Calculated properties

Calculations on the etch step (*O)2(*SiF)SiF + HF(g) → (*O)2SiF2 + *SiHF (HF breaking the Si-Si dimer bond; O inserted in two of its back bonds) on Si(100)-(2×1):F with one F per dimer atom (supercell cross-section 1.18 nm²) with r2SCAN+rVV10 (remark: its k-points omit Γ, so the gap may be too wide) yield a vacuum-referenced highest occupied eigenvalue of the slab prior to the step of -6.78 eV and an E_LUMO (slab, before reaction, vs. vacuum) of -5.24 eV.
With r2SCAN+rVV10, we obtain for the reaction O-AlMe2* + OH → O-AlMe(OH)* + Me (ligand's substitution by a radical; following O-H* + AlMe3 → O-AlMe2* + CH4; the grafted Al is bonded to one O and one OH of the surface) on low-cristobalite SiO2(101) carrying 4.9 single (Q³) SiOH groups per 100 Å² (slab area 1.63 nm² per cell) a position of the slab's highest filled level on the vacuum scale prior to the reaction step of -6.67 eV, a pre-reaction slab LUMO (vs. vacuum) of -1.56 eV and a change in the slab's outward dipole per supercell on going from the initial surface to the saddle point of 0.59 e Å.
Calculations on the etch step (*N)2(*NH)SiF + HF(g) + H2O(g) → (*N)2SiF2···*NH2 + H2O(g) (HF adding across the Si-N back bond (to *NH), with H2O as the proton's relay) on (0001) surface of β-Si3N4 terminated by OH (6.0 nm⁻²) and NH (6.0 nm⁻²) (supercell cross-section 1.50 nm²) with r2SCAN+rVV10 (remark: one edge is a state of the slab's back; the surface is metastable, as it has a lower form) yield a vacuum-referenced highest occupied eigenvalue of the slab prior to the step of -6.56 eV, an E_LUMO (slab, before reaction, vs. vacuum) of -1.94 eV and a highest occupied energy level of the slab relative to vacuum after the reaction step and removal of any gaseous product of -6.41 eV.